r²SCAN, of the electrons alone, at long wavelengths gives BaSi6N8 (Imm2) a birefringence of 0.050 and a refractive index of 2.104.

PBE0, of the electrons alone, at long wavelengths gives HfZr3O8 (I-42m) a birefringence of 0.101 and a refractive index of 2.155.

r²SCAN, of the electrons alone, at long wavelengths gives CaMg3(CO3)4 (R-3) a birefringence of 0.172 and a refractive index of 1.632. Experiment gives CaMg3(CO3)4 (huntite, R32) a refractive index of 1.615 (powder, at 589 nm, approximate, orientation unresolved, grains under 2 um, oil immersion).

r²SCANh, of the electrons alone, at long wavelengths gives MgHgO2 (R-3m) a birefringence of 0.226 and a refractive index of 2.138.

HSE06, on the structure from r²SCAN, of the electrons alone, at long wavelengths gives Gd2MoO6 (C2/c) a birefringence of 0.072 and a refractive index of 2.052.

r²SCAN0, of the electrons alone, at long wavelengths gives Ba2InTaO6 (Fm-3m) a birefringence of 0.000 and a refractive index of 1.990.

r²SCAN, of the electrons alone, at long wavelengths gives MgCd2Te3 (Cc) a birefringence of 0.007 and a refractive index of 2.538.

r²SCANh, of the electrons alone, at long wavelengths predicts that Ca3CdO4 (Cmmm) has a birefringence of 0.013 and a refractive index of 1.927.